Simulation summary

Hf0.5Zr0.5O2 (polar orthorhombic Pca2₁) doped with Lu on 6.25% of the cation sublattice and charge-balanced by vacancies on 1.56% of O sites, (001) film biaxially strained by 0%, one Hf15Zr15Lu2O63 SQS, P reversal in 32 f.u., lowest path found, path unconstrained | GGA-PBEsol (remark: not checked against measurements; the path passes a structure below both polar states) | energy barrier to polarisation reversal, ΔE_b: 30.6 meV per formula unit